Simulation summary

Crystal, Symmetry, experimental value, Theory, K0 [GPa]
NaLiBi2Te2Se2, "R-3m, rhombohedral", -, r²SCAN+rVV10, 37
KGaO2, "I-42d, tetragonal", -, r²SCAN+rVV10, 71
La5Ir2O12, "C2/m, monoclinic", -, r2SCAN, 141
Co7OsPt24, Pm-3m, -, r2SCAN, 248
CsRbBeSiTe4, "C2, monoclinic", -, r²SCAN+rVV10, 15
Rh3CuGa2, "P-3m1, trigonal", -, r2SCAN, 214
TiPt5Si, "P4/mmm, tetragonal", -, LDA, 266
TbZr2Te4, "C2/m, monoclinic", -, r2SCAN, 53
GaZrTaO6, P321, -, r2SCAN, 221
HfZr3Pd2, Fmm2, -, r2SCAN, 133
Sc3Nb2N4S2, "R-3m, rhombohedral", -, r2SCAN, 86
Ni3Al2Si3, R3m, -, r2SCAN, 168
Hf, "P6/mmm, hexagonal", "Hf (hexagonal, P63/mmc): bulk modulus 110 GPa", r2SCAN, 112
Li2ZnMo2O8, "R3, rhombohedral", -, r2SCAN, 22
CaLaRh2Al4, "P2_1/m, monoclinic", -, PBEsol, 78
In2Se2S, "I4_1/amd, tetragonal", -, r²SCAN+rVV10, 50
SrO, "P6_3/mmc, hexagonal", "SrO (Fm-3m): bulk modulus 90.6 GPa (isothermal, powder XRD compression)", r2SCAN, 90
Li4Ta3Mo4Re3N16, "Amm2, orthorhombic", -, PBEsol, 259
PbY6Ge2S14, "P3, trigonal", -, r2SCAN, 67
Li2Ca2MgSn2Te6, "R3m, rhombohedral", -, r²SCAN+rVV10, 42
Zr2Sn, "P6_3/mmc, hexagonal", -, PBEsol, 117
KZr2O2N, "P-3m1, trigonal", -, PBEsol, 145
Mg5Pd4Sb4, "P-43m, cubic", -, r2SCAN, 86
Cu4Nb4Mo3Se14, "R-3, rhombohedral", -, r²SCAN+rVV10, 77